Calculated properties

According to HSE03, a FeIr2Rh(100) slab (I4/mmm, tetragonal) (thickness t = 5.7 Å) has a WF of 4.94 eV.
According to PBEsol, a RuCu5(100) slab (C2/m, monoclinic) (thickness t = 11.5 Å) has a WF of 4.87 eV.
According to PBEsol, an Y2Ni2Te(11-20) slab (P-6m2, hexagonal) (thickness t = 4.0 Å) has a WF of 3.87 eV.
At the r2SCAN+rVV10 level, a Sc2AlSi2(100) slab (P4/mbm, tetragonal) (thickness t = 9.8 Å) shows a WF of 3.58 eV.